Computed values

formula	symmetry	case	functional	calculated band gap [eV]	experiment
InRu4Hf3	Im-3m	-	r2SCAN	0.00	-
Au2Ba5O8	I4/mmm	-	HSE06	2.85	-
MoMg3N4	Pmn21	start: r²SCAN	GW (G0W0@r²SCAN)	4.83	-
SnSr2Se4	Ama2	-	evGW0	3.53	-
NbTi3Si3	Pm-3m	-	r2SCAN	0.00	-
HgY2O4	C2/m	-	HSE06	3.72	-
CdHg2Te3	Cc	-	HSE06	0.48	-
ZnCu2GeTe3Se	Cm	-	HSE06+D3	0.51	-
perovskite potassium zinc trifluoride	Pm-3m	-	HSE06	6.28	-
AlZn2CuSe4	I-42m	-	HSE06	2.25	-
Al4C2SeS	I-4	-	HSE06	2.28	-
Ti2CuSi4	Cmcm	-	PBEsol	0.00	-
Ga3Cu2Y3	Cmcm	-	r2SCAN	0.00	-
Zn3Cd12PbS16	I-43m	-	r²SCANh	2.00	-
In3AgP2Se2	P-4m2	-	DD-RSH-CAM with spin-orbit coupling	1.09	-
tetragonal tungsten silicide	-	-	r²SCAN+rVV10	0.00	WSi2 (hexagonal, P6222): band gap 0.4 eV (film, from temperature dependence of resistivity, resistivity versus temperature)